Calculated properties

ZB indium arsenide, Ga_In center, with the pure elements as reservoirs
functional: rev-vdW-DF2 with HSE06 band edges
remark: not checked against measurements
formation energy with Fermi level in mid gap: -0.28 eV
most stable charge with Fermi level in mid gap: 0.00 e

3C-silicon carbide, Ca_C center, with the pure elements as reservoirs
functional: r2SCAN with HSE06 band edges
remark: not converged with the cell's size; not checked against measurements
formation energy with Fermi level in mid gap: 8.69 eV
most stable charge with Fermi level in mid gap: 2 e

h-BN [P63/mmc], interstitial Mo, with the pure elements as reservoirs
functional: rev-vdW-DF2 with HSE06 band edges
remark: a lower state may be missing; not checked against measurements
formation energy with Fermi level in mid gap: 4.76 eV
most stable charge with Fermi level in mid gap: 0.00 e

B-tantalum pentoxide, Br_O center, on the 4e site with 2 Ta neighbours at a mean 1.91 Å, with the pure elements as reservoirs
functional: HSE06
remark: not checked against measurements
formation energy with Fermi level in mid gap: 3.19 eV
most stable charge with Fermi level in mid gap: 1 e
formation energy with Fermi level at valence band top (charge +3): -1.28 eV
formation energy with Fermi level at valence band top (charge +1): 0.81 eV
formation energy with Fermi level at valence band top (charge 0): 5.37 eV

beta-Si3N4 [P63/m], Al on Si's site, with the pure elements as reservoirs
functional: HSE06
remark: not checked against measurements
formation energy with Fermi level in mid gap: -0.57 eV
most stable charge with Fermi level in mid gap: -1 e
formation energy with Fermi level at valence band top (charge 0): 1.71 eV
formation energy with Fermi level at valence band top (charge -1): 2.32 eV

zinc-blende aluminum arsenide [F-43m], Fe_i center, with the pure elements as reservoirs
functional: r2SCAN with HSE06 band edges
remark: a lower state may be missing; not checked against measurements
formation energy with Fermi level in mid gap: 2.12 eV
most stable charge with Fermi level in mid gap: 1 e

zinc-blende CdS [F-43m], interstitial Na, with the pure elements as reservoirs
functional: r2SCAN with HSE06 band edges
remark: a lower state may be missing; not checked against measurements
formation energy with Fermi level in mid gap: -1.12 eV
most stable charge with Fermi level in mid gap: 1 e

orthorhombic antimony selenide, Zn_Sb center, on the 4c site with 6 Se neighbours at a mean 2.95 Å, with the pure elements as reservoirs
functional: rev-vdW-DF2 with HSE06 band edges
remark: not checked against measurements
formation energy with Fermi level in mid gap: -0.08 eV
most stable charge with Fermi level in mid gap: -1 e

sphalerite zinc selenide, Cl_i center, with the pure elements as reservoirs
functional: HSE06
remark: a lower state may be missing; not checked against measurements
formation energy with Fermi level in mid gap: 1.99 eV
most stable charge with Fermi level in mid gap: 1 e
formation energy with Fermi level at valence band top (charge +1): 0.78 eV
formation energy with Fermi level at valence band top (charge -1): 3.45 eV

YAl3N4 [Cm], Ni on Y's site, an ordered alloy, with the pure elements as reservoirs
functional: r2SCAN with HSE06 band edges
remark: not checked against measurements
formation energy with Fermi level in mid gap: 3.25 eV
most stable charge with Fermi level in mid gap: 0.00 e

rutile MgF2 [P42/mnm], Y on Mg's site, with the pure elements as reservoirs
functional: rev-vdW-DF2 with HSE06 band edges
remark: not checked against measurements
formation energy with Fermi level in mid gap: -1.56 eV
most stable charge with Fermi level in mid gap: 1 e

HfZrO4 [Cmmm], W on Hf's site, with the pure elements as reservoirs
functional: rev-vdW-DF2 with HSE06 band edges
remark: not checked against measurements
formation energy with Fermi level in mid gap: 4.25 eV
most stable charge with Fermi level in mid gap: 2 e

GeSi3 [P-4m2], Mg_i center, an ordered alloy, with the pure elements as reservoirs
functional: r2SCAN with HSE06 band edges
remark: a lower state may be missing; not checked against measurements
formation energy with Fermi level in mid gap: 1.77 eV
most stable charge with Fermi level in mid gap: 2 e

tetragonal lead titanate [P4mm], Cr_i center, with the pure elements as reservoirs
functional: HSE06
remark: a lower state may be missing; a hybrid suits this metal reservoir poorly; not checked against measurements
formation energy with Fermi level in mid gap: -0.50 eV
most stable charge with Fermi level in mid gap: 2 e
formation energy with Fermi level at valence band top (charge +3): -4.48 eV
formation energy with Fermi level at valence band top (charge +2): -3.65 eV
formation energy with Fermi level at valence band top (charge +1): -0.84 eV
formation energy with Fermi level at valence band top (charge 0): 2.07 eV

YAG garnet, N_i center, with the pure elements as reservoirs
functional: rev-vdW-DF2 with HSE06 band edges
remark: a lower state may be missing; not checked against measurements
formation energy with Fermi level in mid gap: 5.18 eV
most stable charge with Fermi level in mid gap: 0.00 e

rutile SnO2 [P42/mnm], Ce on Sn's site, with the pure elements as reservoirs
functional: HSE06
remark: a hybrid suits this metal reservoir poorly; not checked against measurements
formation energy with Fermi level in mid gap: -4.79 eV
most stable charge with Fermi level in mid gap: 0.00 e
formation energy with Fermi level at valence band top (charge 0): -4.79 eV